{"formula": "RbPtO6I", "sg": "P312", "xc": "PET-OMat-S (machine-learned potential)", "volume per atom [Å^3/atom]": 17.2}
{"formula": "HfZrCu", "sg": "P4/mmm", "xc": "HSE12+SOC", "volume per atom [Å^3/atom]": 19.3}
{"formula": "monoclinic Na₅H₄F", "sg": "No. 12", "xc": "r²SCAN", "volume per atom [Å^3/atom]": 13.4}
{"formula": "orthorhombic AlAgTeSe", "sg": "No. 24", "xc": "PET-MAD-S 1.6+D3(BJ) (machine-learned potential)", "volume per atom [Å^3/atom]": 27.0}
{"formula": "tetragonal PdNiRh₄La₂B₂", "sg": "No. 139", "case": "-3% uniaxial strain along [001]", "xc": "PBEsol", "volume per atom [Å^3/atom]": 14.7}
{"formula": "ilmenite-type SnZnO₃", "case": "+1.2% uniaxial strain along [0001]", "xc": "HSE06", "volume per atom [Å^3/atom]": 11.5}
{"formula": "trigonal Al₃ScN₄", "sg": "No. 156", "case": "+0.5% biaxial strain in the (0001) plane", "xc": "PET-MAD-S 1.6 (machine-learned potential)", "volume per atom [Å^3/atom]": 11.4}
{"formula": "orthorhombic WTaHf", "sg": "No. 74", "xc": "LDA", "volume per atom [Å^3/atom]": 18.2}